Computed values

crystal & symmetry & functional & calculated smallest direct band-gap energy Eg,dir [eV] \\
\hline
lithium chlorate & P1 & HSE & 5.19 \\